Compound	Case	Functional	Remark	Ionization energy [eV]
Mo1 O6 W1	2D form, +2.4% uniaxial strain along a shortest lattice vector	r²SCAN	doubtful	8.42
Mg1 O2 Sn1	2D form	PBE	doubtful	3.71
Hf3Se5Te	sheet, +1.6% uniaxial strain along a shortest lattice vector	HSE06@PBE	-	5.73
Ge1 Sc2 Se1 Te3	2D form, +0.5% biaxial strain in its plane	rev-vdW-DF2	doubtful	4.88
S1 Se1 Sn1	2D form	HSE06@PBE	doubtful	6.77
Ga1 Te1	2D form, +1.5% uniaxial strain in its plane, at right angles to a shortest lattice vector	WC	-	5.25
P	2D form	r²SCAN	-	6.40
Ga1 S1	2D form, on the lattice of GaSe	PBE0@PBE	-	6.90